Calculated properties

## HfTi5CrN7 in R3m, no. 160
PET-OMat-S (machine-learned potential) results
cell volume per atom: 9.8 Å³/atom

## Ag3Cr in I4/mmm, no. 139
PBEsol+DMFT results
computed electronic band gap: 0.00 eV